Computed values

Task: estimate the transition-state theory with Eckart tunneling on ωB97M-V//ωB97X-D3(BJ) result for gas-phase HF activation by Pt(CH3)2 through oxidative addition to yield PtH(CH3)2F (remark: this method missed its lab check on rates; may be far slower at low pressure).
Answer: log10 of the bimolecular rate constant in cm³/(molecule·s) at 100 °C (high-pressure limit) -20.3, log10 of the bimolecular rate constant in cm³/(molecule·s) at 200 °C (high-pressure limit) -18.7, log10 of the bimolecular rate constant in cm³/(molecule·s) at 300 °C (high-pressure limit) -17.6 and log10 of the bimolecular rate constant in cm³/(molecule·s) at 400 °C (high-pressure limit) -16.8

Q: What does transition-state theory with Eckart tunneling on r2SCAN-D4//ωB97X-D3(BJ) give for vapor-phase GeH4 addition to RuO4 producing RuO2(GeH3O)(OH) (remark: not checked against measurements; may be far slower at low pressure)?
A: The log10 of the bimolecular rate constant in cm³/(molecule·s) at 100 °C (high-pressure limit) is -15.0, the log10 of the bimolecular rate constant in cm³/(molecule·s) at 200 °C (high-pressure limit) is -14.4, the log10 of the bimolecular rate constant in cm³/(molecule·s) at 300 °C (high-pressure limit) is -14.0 and the log10 of the bimolecular rate constant in cm³/(molecule·s) at 400 °C (high-pressure limit) is -13.7.

Q: What does transition-state theory with Eckart tunneling on PW6B95-D3(BJ)//ωB97X-D3(BJ) give for the gas-phase protolysis AlH2(CH3) + H2 → AlH3 + CH4 (remark: the same calculation in ωB97M-V missed its lab check on rates)?
A: The log10 of the bimolecular rate constant in cm³/(molecule·s) at 100 °C (high-pressure limit) is -26.7, the log10 of the bimolecular rate constant in cm³/(molecule·s) at 200 °C (high-pressure limit) is -23.8, the log10 of the bimolecular rate constant in cm³/(molecule·s) at 300 °C (high-pressure limit) is -21.8 and the log10 of the bimolecular rate constant in cm³/(molecule·s) at 400 °C (high-pressure limit) is -20.4.

Task: estimate the transition-state theory with Eckart tunneling on PBE0-D3(BJ)//ωB97X-D3(BJ) result for the gas-phase abstraction Ru(acac)3 + CH3 → Ru(CH3C(O)CHC(CH2)O)(acac)2 + CH4 (acac: acetylacetonate) (remark: not checked against measurements).
Answer: log10 of the bimolecular rate constant in cm³/(molecule·s) at 100 °C (high-pressure limit) -16.0, log10 of the bimolecular rate constant in cm³/(molecule·s) at 200 °C (high-pressure limit) -15.6, log10 of the bimolecular rate constant in cm³/(molecule·s) at 300 °C (high-pressure limit) -15.2 and log10 of the bimolecular rate constant in cm³/(molecule·s) at 400 °C (high-pressure limit) -15.0